When BiGa2AgTe2 [I-4m2, #119] is calculated with rMGGAC, the direction-averaged hole mass mh (harmonic mean) is 0.163 m₀. When AgCuSe4O10 [P-1, #2] is calculated with HSE06+D3(BJ), the direction-averaged hole mass mh (harmonic mean) is 2.679 m₀ and the highest spin magnetic moment among all atomic sites is 0.736 μB. We ran r²SCAN+SOC on AgPt2S3 [P-3m1, #164] and found that its direction-averaged hole mass mh (harmonic mean) is 0.678 m₀. When Mg5Se2STe2 [Cm, #8] is calculated with MS0, the direction-averaged hole mass mh (harmonic mean) is 0.641 m₀ and the ΔH_mix relative to Mg5Se3Te2 (Imm2) and Mg5S3Te2 (Imm2) is 1.703 meV per atom. We ran DFT (PBEsol) on BaPbLu4O8 [Amm2] and found that its direction-averaged hole mass mh (harmonic mean) is 2.095 m₀, its shear modulus (VRH average) is 43.74 GPa, its VRH-averaged elastic modulus E is 117.8 GPa, its maximum zone-centre vibrational frequency of the computational cell is 574.5 cm-1, its Poisson's ratio from the Hill-averaged bulk and shear moduli is 0.347 and its longitudinal wave speed cL in a polycrystal is 4.410 km/s. We ran r2SCAN meta-GGA on Al2Ga3BAs6 [P3m1, #156] and found that its direction-averaged hole mass mh (harmonic mean) is 0.141 m₀. We ran r2SCAN meta-GGA on In2Cu2SeSTe2 [C2, #5] (remark: doubtful: the gap is so narrow that the bands may be inverted) and found that its direction-averaged hole mass mh (harmonic mean) is 0.350 m₀. We ran r2SCAN meta-GGA on ThHfI8 [I-4m2, #119] and found that its direction-averaged hole mass mh (harmonic mean) is 0.632 m₀. We ran rVV10 on InSbS3 [Cmc21] and found that its direction-averaged hole mass mh (harmonic mean) is 0.620 m₀. When TiCdNa2O4 [I-4, #82] is calculated with MS-PBEl, the direction-averaged hole mass mh (harmonic mean) is 3.007 m₀. When Sn2MgGeO4 [I4mm, #107] is calculated with mBJ (remark: doubtful), the direction-averaged hole mass mh (harmonic mean) is 2.961 m₀. We ran r²SCAN+D3(BJ) on Ga2Fr2P2O [C2/m, #12] and found that its direction-averaged hole mass mh (harmonic mean) is 1.871 m₀. We ran r2SCAN meta-GGA on Bi2Ba2O2Se3 [C2/m, #12] (remark: doubtful) and found that its direction-averaged hole mass mh (harmonic mean) is 0.639 m₀. We ran WC on TlLiKSb [R3m, #160] (remark: doubtful: the gap is so narrow that the bands may be inverted) and found that its direction-averaged hole mass mh (harmonic mean) is 0.394 m₀. We ran vdW-DF3-opt2 on Pd2RbCs3Se4 [C2, #5] and found that its direction-averaged hole mass mh (harmonic mean) is 1.140 m₀. When InGaTe5 [I-4] is calculated with r2SCAN meta-GGA, the direction-averaged hole mass mh (harmonic mean) is 0.506 m₀, the shear modulus (VRH average) is 15.47 GPa, the VRH-averaged elastic modulus E is 35.86 GPa, the maximum zone-centre vibrational frequency of the computational cell is 210.5 cm-1, the ΔH_mix relative to Ga2Te5 (I4/m) and In2Te5 (I4/m) is 5.023 meV per atom and the Poisson's ratio from the Hill-averaged bulk and shear moduli is 0.159. We ran r²SCAN+D3(BJ) on YLaSe3 [Fdd2, #43] and found that its direction-averaged hole mass mh (harmonic mean) is 0.690 m₀ and its ΔH_mix relative to La2Se3 (Fddd) and Y2Se3 (Fddd) is 19.86 meV per atom. We ran DFT-LDA on Al2CuAsS2 [I-4m2, #119] and found that its direction-averaged hole mass mh (harmonic mean) is 0.436 m₀, its shear modulus (VRH average) is 36.52 GPa, its VRH-averaged elastic modulus E is 96.22 GPa, its c11 is 152.8 GPa and its c12 is 42.92 GPa. When Cd3ZnSTe3 [Cm, #8] is calculated with HSEsol+SOC, the direction-averaged hole mass mh (harmonic mean) is 0.220 m₀ and the ΔH_mix relative to Zn4STe3 (I-42m) and Cd4STe3 (I-42m) is 3.300 meV per atom. We ran r²SCAN+D4 on Be4MgS2Se3 [Imm2, #44] (remark: doubtful) and found that its direction-averaged hole mass mh (harmonic mean) is 0.651 m₀. When CuAu-ordered silver indium selenide [P-4m2, #115] is calculated with rMGGAC, the direction-averaged hole mass mh (harmonic mean) is 0.347 m₀. When Li2AgAsS4 [I-42m] is calculated with DFT (PBEsol), the direction-averaged hole mass mh (harmonic mean) is 1.337 m₀, the shear modulus (VRH average) is 13.67 GPa, the VRH-averaged elastic modulus E is 36.95 GPa, the c11 is 58.66 GPa and the c12 is 42.13 GPa. When SnCs2Br3ClI2 [Fmm2, #42] is calculated with DFT (PBEsol) (remark: doubtful), the direction-averaged hole mass mh (harmonic mean) is 0.877 m₀. When NaInI4 (sodium tetraiodoindate) [I-4, #82] is calculated with DFT (PBEsol), the direction-averaged hole mass mh (harmonic mean) is 1.185 m₀, the c11 is 4.62 GPa, the c12 is 3.24 GPa, the c13 is 4.00 GPa and the c33 is 4.29 GPa. We ran r²SCAN+D3(BJ)-ATM on ordered Rb0.5K1.5Po [P-4m2, #115] (remark: doubtful) and found that its direction-averaged hole mass mh (harmonic mean) is 2.505 m₀. When AgCuY2Sr2Se6 [Amm2, #38] is calculated with MVS, the direction-averaged hole mass mh (harmonic mean) is 0.680 m₀. When Zn2Li3NaGe2Se8 [P1, #1] is calculated with r2SCAN meta-GGA, the direction-averaged hole mass mh (harmonic mean) is 0.611 m₀, the shear modulus (VRH average) is 15.23 GPa, the VRH-averaged elastic modulus E is 40.05 GPa, the maximum zone-centre vibrational frequency of the computational cell is 347.8 cm-1, the Poisson's ratio from the Hill-averaged bulk and shear moduli is 0.315 and the longitudinal wave speed cL in a polycrystal is 3.731 km/s. When HgCd2MgTe4 [Pm, #6] is calculated with r2SCAN meta-GGA, the direction-averaged hole mass mh (harmonic mean) is 0.205 m₀. When YMgNS [R-3m] is calculated with r2SCAN meta-GGA, the direction-averaged hole mass mh (harmonic mean) is 1.153 m₀. When Ca4H5F3 [P-43m] is calculated with r2SCAN meta-GGA, the direction-averaged hole mass mh (harmonic mean) is 1.528 m₀, the shear modulus (VRH average) is 38.19 GPa, the VRH-averaged elastic modulus E is 94.75 GPa, the maximum zone-centre vibrational frequency of the computational cell is 1058 cm-1, the ΔH_mix relative to CaF2 (Fm-3m) and CaH2 (Fm-3m) is 5.317 meV per atom and the Poisson's ratio from the Hill-averaged bulk and shear moduli is 0.241. When CdZnH2O2F2 [Pm, #6] is calculated with DFT (PBEsol), the direction-averaged hole mass mh (harmonic mean) is 1.574 m₀, the shear modulus (VRH average) is 22.41 GPa, the VRH-averaged elastic modulus E is 62.48 GPa, the Poisson's ratio from the Hill-averaged bulk and shear moduli is 0.394 and the longitudinal wave speed cL in a polycrystal is 4.998 km/s. We ran DFT (PBEsol) on AgLi3Cl4 [R3m, #160] and found that its direction-averaged hole mass mh (harmonic mean) is 2.153 m₀, its shear modulus (VRH average) is 6.10 GPa, its VRH-averaged elastic modulus E is 16.99 GPa, its c11 is 33.61 GPa and its c12 is 20.30 GPa.